First-principles data

We ran MACE-MPA-0 (machine-learned potential) on monoclinic LaScO<sub>3</sub> in #12 (biaxial ε<sub>∥</sub> = -1%, (100) plane) and found that its strain energy E<sub>s</sub> is 2.015 meV/atom and its average in-plane stress (tensile positive) is -1.973 GPa. We ran SevenNet-l3i5 (machine-learned potential) on trigonal GaAl<sub>5</sub>PAs<sub>5</sub> in #156 (biaxial ε<sub>∥</sub> = -1.5%, (0001) plane) and found that its strain energy E<sub>s</sub> is 2.250 meV/atom and its average in-plane stress (tensile positive) is -1.342 GPa. We ran r²SCAN on ε-FeSi (uniaxial [111] strain of -4.5%) and found that its strain energy E<sub>s</sub> is 32.02 meV/atom and its uniaxial stress σ (positive in tension) is -21.72 GPa. We ran MACE-MPA-0 (machine-learned potential) on rhombohedral BiFeO<sub>3</sub> in #161 (biaxial ε<sub>∥</sub> = +1.5%, (0001) plane) (remark: not the ground state) and found that its strain energy E<sub>s</sub> is 5.219 meV/atom and its average in-plane stress (tensile positive) is 4.157 GPa. We ran GGA-PBEsol on trigonal Ga<sub>3</sub>AlAs<sub>4</sub> in #156 (ε<sub>biax</sub> = +1.5% in the (0001) plane, all other strains zero) (remark: doubtful) and found that its strain energy E<sub>s</sub> is 5.475 meV/atom. When monoclinic SnGeGaSb<sub>3</sub>Te<sub>8</sub> in #6 (uniaxial [010] strain of +1.2%) is calculated with PBE+D3(BJ) (remark: doubtful), the strain energy E<sub>s</sub> is 0.488 meV/atom. We ran rigid-ion Morse (force field) on monoclinic ZrGe<sub>2</sub>SiO<sub>8</sub> in #5 (ε<sub>biax</sub> = +3% in the (001) plane, all other strains zero) and found that its strain energy E<sub>s</sub> is 3.124 meV/atom and its average in-plane stress (tensile positive) is 0.906 GPa. When monoclinic TaPO<sub>5</sub> in #15 (biaxial ε<sub>∥</sub> = -3.6%, (100) plane) is calculated with GGA-PBEsol, the strain energy E<sub>s</sub> is 22.82 meV/atom and the average in-plane stress (tensile positive) is -7.812 GPa.